Computed values

β-trisilicon tetranitride by GGA-PBEsol → static ε_r 8.2; vs lab value: static permittivity = 7.9 (ceramic, hot-pressed, at 10 GHz)
NbWS3Se, atomically thin sheet by GFN1-xTB (tight binding) → average DOS within approximately ±0.2 eV of the Fermi level 0.758 states/eV per atom, mean in-plane stiffness (2D Young's modulus) 68.83 N/m
monoclinic PtVTe4 (space group P2/m), at a pressure of 2 GPa by GGA-PBE → net spin moment 0.28 μB per atom
In5P2As2Sb (space group R3m) by PET-OMAD-S (machine-learned potential) (remark: without LO-TO splitting) → maximum zone-center phonon frequency (no LO-TO splitting) 313 cm^-1